Calculations on a neutral vacancy on the molybdenum sublattice in MoRu₂Si (P4/mmm, No. 123) (calculated in a cell of 32 atoms) with r2SCAN+SOC yield a N(E) within ~0.4 eV of E_F of 0.565 states/eV per atom.
Calculations on hafnium replacing silver in φ-AgIn₂ (1 out of 8) with LDA yield a N(E) within ~0.4 eV of E_F of 0.449 states/eV per atom.